DFT results

TiB2 (space group P6/mmm), dissolved Ga, rich limits set by the pure elements or spontaneous vacancies, ignoring other compounds
functional: PBEsol on r2SCAN geometries
remark: not checked against measurements; may not be converged with the cell's size; this route is in doubt
Q_int (equilibrium, Ti-rich, from the most stable site): 9.57 eV
Q_int (equilibrium, B-rich, from the most stable site): 9.87 eV

ZrB2 (space group P6/mmm, No. 191), Ta impurity, rich limits from the elemental reference phases or the onset of spontaneous vacancy formation, neglecting secondary compound phases
functional: DFT-r2SCAN
remark: not checked against measurements; may not be converged with the cell's size; this route is in doubt
Q_int (equilibrium, Zr-rich, from the most stable site): 13.96 eV
Q_int (equilibrium, B-rich, from the most stable site): 17.16 eV

TaN (space group P-62m), dissolved Au, rich limits set by the pure elements or spontaneous vacancies, ignoring other compounds
functional: PBEsol on r2SCAN geometries
remark: not checked against measurements; may not be converged with the cell's size; this route is in doubt
Q_int (equilibrium, Ta-rich, from the most stable site): 7.59 eV
Q_int (equilibrium, N-rich, from the most stable site): 10.28 eV

TiN (space group Fm-3m, No. 225), Cd impurity, rich limits from the elemental reference phases or the onset of spontaneous vacancy formation, neglecting secondary compound phases
functional: DFT-r2SCAN
remark: not checked against measurements
Q_int (equilibrium, Ti-rich, from the most stable site): 9.65 eV
Q_int (equilibrium, N-rich, from the most stable site): 11.86 eV

NiSi2 (space group Fm-3m), dissolved In, rich limits set by the pure elements or spontaneous vacancies, ignoring other compounds
functional: PBEsol on r2SCAN geometries
remark: not checked against measurements
Q_int (equilibrium, Ni-rich, from the most stable site): 6.50 eV
Q_int (equilibrium, Si-rich, from the most stable site): 5.82 eV

TiSi2 (space group Cmcm), dissolved Ni, rich limits set by the pure elements or spontaneous vacancies, ignoring other compounds
functional: RPBE on r2SCAN geometries
remark: not checked against measurements
Q_int (equilibrium, Ti-rich, from the most stable site): 4.35 eV
Q_int (equilibrium, Si-rich, from the most stable site): 3.66 eV

RhSi (space group Pnma, No. 62), Pt impurity, rich limits from the elemental reference phases or the onset of spontaneous vacancy formation, neglecting secondary compound phases
functional: RPBE on r2SCAN geometries
remark: not checked against measurements
Q_int (equilibrium, Rh-rich, from the most stable site): 3.17 eV
Q_int (equilibrium, Si-rich, from the most stable site): 4.76 eV

RuSi (space group Pm-3m, No. 221), Zn impurity, rich limits from the elemental reference phases or the onset of spontaneous vacancy formation, neglecting secondary compound phases
functional: PBEsol on r2SCAN geometries
remark: not checked against measurements
Q_int (equilibrium, Ru-rich, from the most stable site): 7.80 eV
Q_int (equilibrium, Si-rich, from the most stable site): 6.88 eV

ZrSi2 (space group Cmcm), dissolved Au, rich limits set by the pure elements or spontaneous vacancies, ignoring other compounds
functional: DFT-r2SCAN
remark: not checked against measurements
Q_int (equilibrium, Zr-rich, from the most stable site): 4.56 eV
Q_int (equilibrium, Si-rich, from the most stable site): 3.77 eV

Ni3Si (space group Pm-3m, No. 221), Mn impurity, rich limits from the elemental reference phases or the onset of spontaneous vacancy formation, neglecting secondary compound phases
functional: DFT-r2SCAN
remark: not checked against measurements
Q_int (equilibrium, Ni-rich, from the most stable site): 5.11 eV
Q_int (equilibrium, Si-rich, from the most stable site): 5.25 eV

Ta4N5 (space group I4/m, No. 87), Rh impurity, rich limits from the elemental reference phases or the onset of spontaneous vacancy formation, neglecting secondary compound phases
functional: optB86b-vdW on r2SCAN geometries
remark: not checked against measurements
Q_int (equilibrium, Ta-rich, from the most stable site): 6.29 eV
Q_int (equilibrium, N-rich, from the most stable site): 5.15 eV

HfN (space group Fm-3m, No. 225), Cr impurity, rich limits from the elemental reference phases or the onset of spontaneous vacancy formation, neglecting secondary compound phases
functional: DFT-r2SCAN
remark: not checked against measurements
Q_int (equilibrium, Hf-rich, from the most stable site): 7.13 eV
Q_int (equilibrium, N-rich, from the most stable site): 8.02 eV

MoP (space group P-6m2, No. 187), Fe impurity, rich limits from the elemental reference phases or the onset of spontaneous vacancy formation, neglecting secondary compound phases
functional: RPBE on r2SCAN geometries
remark: not checked against measurements
Q_int (equilibrium, Mo-rich, from the most stable site): 3.51 eV
Q_int (equilibrium, P-rich, from the most stable site): 4.76 eV

Ta (space group P42/mnm, No. 136), Li impurity
functional: RPBE on r2SCAN geometries
remark: the same calculation in r2SCAN missed its lab check
equilibrium activation enthalpy of interstitial diffusion, with its most stable site as the zero of energy: 2.21 eV

Mo2C (space group Pbcn, No. 60), Mn impurity, rich limits from the elemental reference phases or the onset of spontaneous vacancy formation, neglecting secondary compound phases
functional: RPBE on r2SCAN geometries
remark: not checked against measurements; this route is in doubt
Q_int (equilibrium, Mo-rich, from the most stable site): 4.33 eV
Q_int (equilibrium, C-rich, from the most stable site): 4.61 eV

Ta2C (space group P-3m1, No. 164), Ga impurity, rich limits from the elemental reference phases or the onset of spontaneous vacancy formation, neglecting secondary compound phases
functional: PBEsol on r2SCAN geometries
remark: not checked against measurements
Q_int (equilibrium, Ta-rich, from the most stable site): 5.43 eV
Q_int (equilibrium, C-rich, from the most stable site): 6.43 eV